DFT results

At the MS2 level, rock-salt lanthanum phosphide shows a density of states N(E) averaged over approximately EF ± 0.4 eV of 0.133 states/eV per atom. According to GGA-PBEsol, WGe2 (I4/mmm) (+1% uniaxial strain along [110]) has a density of states N(E) averaged over approximately EF ± 0.2 eV of 0.281 states/eV per atom, a mean magnitude of the group velocity on the Fermi surface of 4.498 10⁵ m/s, a strain energy of 1.779 meV/atom and a uniaxial stress (tension positive) of 3.838 GPa. According to DFT-LDA, La2PbTiO6 (R-3) (remark: doubtful: it includes the strain energy of another functional's geometry) has a formation enthalpy of -3.08 eV atom⁻¹. According to GGA-PBEsol, tetragonal Si3Ni2 (No. 139) has a formation enthalpy of -0.25 eV atom⁻¹.